K2 Pd1 S2 (space group No. 71) was studied in the Bethe-Salpeter equation (on r2SCAN's bands), where its BSE binding energy of the lowest singlet exciton equals 0.964 eV, its first bright exciton energy above S_1 equals 666 meV, its offset above S_1 of the lowest singlet exciton that is not optically dark equals 591 meV and its ΔE_ST equals 357.5 meV.